First-principles data

compound	method	band offset VBM(film) − VBM(substrate) [eV]
CuInS2(110)/CuAlSe2(110) interface, coincidence cell 2	HSE	-0.06